- BaPtIn2 (space group Cmcm), r2SCAN structure, axes a < c < b: hybrid DFT (HSE06) (ρ₀λ)_a, constant mean free path 23.2 ×10⁻¹⁶ Ω m², ρ₀λ product along b (constant mean free path approximation) 24.5 ×10⁻¹⁶ Ω m², ρ₀λ product along c (constant mean free path approximation) 19.4 ×10⁻¹⁶ Ω m², ρλ product (constant mean free path, from the direction-averaged conductivity) 22.1 ×10⁻¹⁶ Ω m²
- LaMg2Cu9 (space group P6_3/mmc), geometry optimized at the r²SCAN level: LAK (ρ₀λ)_a, constant mean free path 22.1 ×10⁻¹⁶ Ω m², ρ₀λ product along c (constant mean free path approximation) 11.3 ×10⁻¹⁶ Ω m², ρλ product (constant mean free path, from the direction-averaged conductivity) 16.8 ×10⁻¹⁶ Ω m²
- PtPb3Bi (space group P4_2/mnm), geometry optimized at the r²SCAN level: DFT (r2SCAN) (remark: without dispersion, so weakly bound layers or chains may lie too far apart) (ρ₀λ)_a, constant mean free path 29.2 ×10⁻¹⁶ Ω m², ρ₀λ product along c (constant mean free path approximation) 14.9 ×10⁻¹⁶ Ω m², ρλ product (constant mean free path, from the direction-averaged conductivity) 22.1 ×10⁻¹⁶ Ω m²
- ZrGeSb (space group P4/nmm), geometry optimized at the r²SCAN level: hybrid DFT (HSE06) (ρ₀λ)_a, constant mean free path 13.7 ×10⁻¹⁶ Ω m², ρ₀λ product along c (constant mean free path approximation) 63.7 ×10⁻¹⁶ Ω m², ρλ product (constant mean free path, from the direction-averaged conductivity) 18.5 ×10⁻¹⁶ Ω m²
- HfRuGe (space group P-62m), geometry optimized at the r²SCAN level: hybrid DFT (HSE06) (ρ₀λ)_a, constant mean free path 69.3 ×10⁻¹⁶ Ω m², ρ₀λ product along c (constant mean free path approximation) 7.03 ×10⁻¹⁶ Ω m², ρλ product (constant mean free path, from the direction-averaged conductivity) 17.5 ×10⁻¹⁶ Ω m²
- Nb4NiSi (space group P4/mcc), geometry optimized at the r²SCAN level: hybrid DFT (HSE06) (ρ₀λ)_a, constant mean free path 25.9 ×10⁻¹⁶ Ω m², ρ₀λ product along c (constant mean free path approximation) 13.9 ×10⁻¹⁶ Ω m², ρλ product (constant mean free path, from the direction-averaged conductivity) 20.1 ×10⁻¹⁶ Ω m²
- half-Heusler MgNiSb (space group F-43m): DFT-PBEsol (remark: not checked against measurements) ρ₀λ product (constant mean free path approximation) 10.3 ×10⁻¹⁶ Ω m²
- CaAuIn2 (space group Cmcm), r2SCAN cell and atomic positions, with b > c > a: LAK (ρ₀λ)_a, constant mean free path 17.0 ×10⁻¹⁶ Ω m², ρ₀λ product along b (constant mean free path approximation) 24.1 ×10⁻¹⁶ Ω m², ρ₀λ product along c (constant mean free path approximation) 22.1 ×10⁻¹⁶ Ω m², ρλ product (constant mean free path, from the direction-averaged conductivity) 20.6 ×10⁻¹⁶ Ω m²
- Rb3Cu8S6 (space group C2/m), r2SCAN-relaxed structure, b < c < a: DFT (r2SCAN) ρλ product (constant mean free path, from the direction-averaged conductivity) 51.0 ×10⁻¹⁶ Ω m²
- SrCu2Ga (space group R-3m), r2SCAN structure: r²SCAN with spin–orbit coupling (ρ₀λ)_a, constant mean free path 8.98 ×10⁻¹⁶ Ω m², ρ₀λ product along c (constant mean free path approximation) 48.3 ×10⁻¹⁶ Ω m², ρλ product (constant mean free path, from the direction-averaged conductivity) 12.3 ×10⁻¹⁶ Ω m²
- α-ThSi2-type lanthanum digermanide (space group I4_1/amd), geometry optimized at the r²SCAN level: DFT-PBEsol (ρ₀λ)_a, constant mean free path 20.7 ×10⁻¹⁶ Ω m², ρ₀λ product along c (constant mean free path approximation) 16.2 ×10⁻¹⁶ Ω m², ρλ product (constant mean free path, from the direction-averaged conductivity) 18.9 ×10⁻¹⁶ Ω m²
- Lu3SnC (space group Pm-3m), geometry optimized at the r²SCAN level: hybrid DFT (HSE06) ρ₀λ product (constant mean free path approximation) 20.1 ×10⁻¹⁶ Ω m²
- Ca3Ga5 (space group Cmcm), r2SCAN structure, axes a < b < c: hybrid DFT (HSE06) (ρ₀λ)_a, constant mean free path 17.8 ×10⁻¹⁶ Ω m², ρ₀λ product along b (constant mean free path approximation) 65.4 ×10⁻¹⁶ Ω m², ρ₀λ product along c (constant mean free path approximation) 46.1 ×10⁻¹⁶ Ω m², ρλ product (constant mean free path, from the direction-averaged conductivity) 32.2 ×10⁻¹⁶ Ω m²
- LuNiAl (space group P-62m), geometry optimized at the r²SCAN level: hybrid DFT (HSE06) (ρ₀λ)_a, constant mean free path 17.5 ×10⁻¹⁶ Ω m², ρ₀λ product along c (constant mean free path approximation) 7.31 ×10⁻¹⁶ Ω m², ρλ product (constant mean free path, from the direction-averaged conductivity) 12.0 ×10⁻¹⁶ Ω m²
- YPt2 (space group Fd-3m), r2SCAN structure: r²SCAN with spin–orbit coupling ρ₀λ product (constant mean free path approximation) 23.8 ×10⁻¹⁶ Ω m²
- CaAu (space group Cmcm), r2SCAN cell and atomic positions, with b > c > a: DFT-PBEsol (ρ₀λ)_a, constant mean free path 18.9 ×10⁻¹⁶ Ω m², ρ₀λ product along b (constant mean free path approximation) 16.0 ×10⁻¹⁶ Ω m², ρ₀λ product along c (constant mean free path approximation) 10.1 ×10⁻¹⁶ Ω m², ρλ product (constant mean free path, from the direction-averaged conductivity) 14.0 ×10⁻¹⁶ Ω m²